Simulation summary

Compound & System & Functional & Remark & ¹⁷O quadrupole coupling C_Q (eQV_zz/h) [MHz] & Asymmetry parameter of the nuclear quadrupole interaction \\
\hline
InGaZnO$_4$ (amorphous, quench rate = 3 K/ps) & O atom (bonded to 2 Ga and 1 Zn at 1.83 to 2.04 Å), defect-free, quenched sample 4 & DFT-r2SCAN & such values missed their lab check; a learned potential made the glass & 4.56 & 0.30 \\